DFT results

According to r2SCAN+rVV10, anatase TiO2 with 1 In for Ti and 1 Cl for O in 8 formula units (lowest arrangement found, stress-free, space group P1) (remark: not checked against measurements; functionals give different forms of the anatase cell) has a mean bond length of In of 2.084 Å, an effective coordination number of In of 4.3, a mean bond length of Ti of 1.906 Å and an effective coordination number of Ti of 4.9.
According to r2SCAN+rVV10 with PBEsol's Born charges and ε∞, TiO₂ in its anatase form (film with +2% equibiaxial strain in the (112) plane, C2/c symmetry, ideal anatase axes ordered a ≤ b, monodomain, cell fully clamped, 0 K) (remark: this method missed its lab check) has a permittivity between fields of ±1 MV/cm (normal to the film) of 48.2, a polarization induced by 1 MV/cm (normal to the film) of 4.18 μC/cm² and an energy density stored at 1 MV/cm (normal to the film) of 2.08 J/cm³.